First-principles data

formula & symmetry & system & theory & remark & result \\
\hline
4H-SiC & - & C interstitial, in the growth that favours it most & r2SCAN with HSE06 band edges & - & defect formation energy at the valence band maximum (q = +2) 3.73 eV; defect formation energy at the valence band maximum (q = +1) 4.83 eV; defect formation energy at the valence band maximum (q = 0) 6.43 eV; defect formation energy at the valence band maximum (q = -1) 9.19 eV; defect formation energy at the valence band maximum (q = -2) 12.03 eV \\
ordered AlSb₀.₂₅As₀.₇₅ & P-43m & missing Al atom, in the growth that favours it most & r2SCAN+rVV10 with HSE06 band edges & further charges may be stable & defect formation energy at the valence band maximum (q = +3) 2.10 eV; defect formation energy at the valence band maximum (q = +2) 2.54 eV; defect formation energy at the valence band maximum (q = +1) 2.92 eV; defect formation energy at the valence band maximum (q = 0) 3.40 eV; defect formation energy at the valence band maximum (q = -1) 3.88 eV; defect formation energy at the valence band maximum (q = -2) 4.86 eV \\
stannite Cu₂CdGeSe₄ & I-42m & missing Se atom, in the growth that favours it most & r2SCAN with HSE06 band edges & further charges may be stable & defect formation energy at the valence band maximum (q = 0) 1.62 eV \\
MgB₂C₂ & Cmce & Si atom occupying a B lattice site, site 8e at 0.25 0.09 0.25, in the growth that favours it most & r2SCAN with HSE06 band edges & further charges may be stable & defect formation energy at the valence band maximum (q = +1) 0.88 eV; defect formation energy at the valence band maximum (q = -1) 5.08 eV \\